First-principles data

| compound | case | functional | remark | result |
|---|---|---|---|---|
| diffusion of the Ge interstitial or interstitialcy along the Σ5 (210)[001] symmetric tilt grain boundary in diamond-cubic Si | charge state q = 0 | HSE06 hybrid DFT | not checked against measurements | migration barrier along [001] 0.83 eV; migration barrier along [1-20] 1.06 eV; lowest activation energy for migration along the boundary minus that in the bulk 0.15 eV; migration barrier in the easiest direction minus the bulk's, plus the segregation energy -1.31 eV |
| a-Si3N4 surface bearing 4.3 NH2 groups and 4.3 NH groups per nm² | reaction [C2HN3]H* + RuO4 → [C2HN3]ORuO2(OH)* at a full inhibitor layer of 1,2,4-triazole (bound by triazole + NH2* → C2H2N3* + NH3; 3.4 per nm²), 1.16 nm² supercell | r²SCAN+rVV10 | one patch of a glass that a learned potential made; the slab has a lower form | reacting H-O distance at the transition state 1.50 Å; reacting C-O distance at the transition state 1.77 Å; reacting C-H distance at the transition state 1.17 Å |